DFT results

| compound | symmetry | case | method | remark | result |
|---|---|---|---|---|---|
| 4H-silicon carbide | - | O(i)–P(C) pair, 4H polytype, charge -1, on the C site with 4 Si at 1.89 Å, atom: P with 4 Si at 2.14 to 2.19 Å, part of the defect | PBEsol ΔSCF on r²SCAN geometries | such values missed their lab check, which had only other elements | P 2p core-level shift with respect to P_Si in the +1 charge state -3.81 eV |
| zinc-blende SiGe | F-43m | P on Si's site, an ordered alloy, charge +1, atom: P with 4 Ge at 2.41 Å, part of the defect | r²SCAN ΔSCF | such values missed their lab check, which had only other elements; metastable, as the same atoms form a lower defect; one k-point can split like atoms by about 0.3 eV | P 2p core-level shift with respect to P_Ge in the +1 charge state -0.27 eV; initial-state P 2p binding-energy shift with respect to the P_Ge defect with charge +1 -0.09 eV; final-state relaxation contribution to the P 2p BE shift (reference: P on the Ge sublattice at charge +1) -0.18 eV |
| indium phosphide | - | point defect C(P), charge -1, atom: P with 4 In at 2.55 to 2.61 Å, 4.1 Å from the defect | PBEsol ΔSCF on r²SCAN geometries | such values missed their lab check, which had only other elements; one k-point can split like atoms by about 0.3 eV | EB(P 2p) − EB(P 2p, perfect crystal) -0.28 eV |
| α-quartz silica | P3221 | v(O)–P(Si) pair, charge -1, atom: P with 2 O at 1.67 to 1.68 Å and 1 Si at 2.33 Å, part of the defect | r²SCAN ΔSCF | such values missed their lab check, which had only other elements | P 2p core-level shift with respect to P_Si in the +1 charge state -6.60 eV; initial-state P 2p binding-energy shift with respect to the P_Si defect with charge +1 -5.90 eV; final-state relaxation contribution to the P 2p BE shift (reference: P on the Si sublattice at charge +1) -0.70 eV |
| germanium | - | P(Ge)–N(Ge) pair, at the measured lattice, charge 0, atom: P with 3 Ge at 2.36 Å, part of the defect | r²SCAN ΔSCF | such values missed their lab check, which had only other elements; one k-point can split like atoms by about 0.3 eV | P 2p core-level shift with respect to P_Ge in the +1 charge state -1.22 eV; initial-state P 2p binding-energy shift with respect to the P_Ge defect with charge +1 -1.35 eV; final-state relaxation contribution to the P 2p BE shift (reference: P on the Ge sublattice at charge +1) 0.13 eV |
| 2H-tungsten diselenide | P63/mmc | P(Se)–O(Se) pair, 2H polytype, at the measured lattice, charge -1, atom: P with 3 W at 2.44 Å and 1 O at 2.81 Å, part of the defect | r²SCAN ΔSCF | such values missed their lab check, which had only other elements | P 2p core-level shift with respect to P_Se in the -1 charge state 0.04 eV; initial-state P 2p binding-energy shift with respect to the P_Se defect with charge -1 0.04 eV; final-state relaxation contribution to the P 2p BE shift (reference: P on the Se sublattice at charge -1) 0.00 eV |
| gallium nitride | - | P(N)–Ge(Ga) pair, charge +1, atom: P with 1 Ge at 2.18 Å and 3 Ga at 2.22 to 2.23 Å, part of the defect | r²SCAN ΔSCF | such values missed their lab check, which had only other elements | P 2p core-level shift with respect to P_Ga in the +2 charge state -5.25 eV; initial-state P 2p binding-energy shift with respect to the P_Ga defect with charge +2 -4.79 eV; final-state relaxation contribution to the P 2p BE shift (reference: P on the Ga sublattice at charge +2) -0.46 eV |